Computed values

formula & symmetry & case & method & remark & change in the rigid work of separation per N atom (from the pure crystal's) [eV] & peak traction (in rigid separation) [GPa] & relative change in the peak traction (from the pure crystal's) [%] \\
\hline
Mo (molybdenum) & #229 & cleavage through a sheet of interstitial N in the (100) plane, N coverage 2.52 atoms nm⁻² or 1 per 4 primitive 1×1 cells, no net cell charge, cleavage through a 1.58 Å interlayer gap & DFT-r2SCAN & not checked against measurements; r2SCAN probably overstates the clean faces' magnetism & -2.04 & 39.5 & -7.9 \\